Computed values

Calculations on the initial complex of BH<sub>2</sub>Br with AlH<sub>3</sub> on the gas-phase ligand-exchange pathway to BH<sub>3</sub> + AlH<sub>2</sub>Br (singlet) with PBE0-D3(BJ)//ωB97X-D3(BJ) (remark: not checked against measurements) yield an enthalpy minus the summed enthalpies of the isolated reactants, all at 298 K of -139.9 kJ/mol. With ωB97M-V//ωB97X-D3(BJ), we obtain for the product complex of the gas-phase ligand exchange GeCl2(CH3)2 + Al(CH3)3 → GeCl(CH3)3 + Al(CH3)2Cl (singlet) (remark: not checked against measurements) an enthalpy minus the summed enthalpies of the isolated reactants, all at 298 K of -141.4 kJ/mol.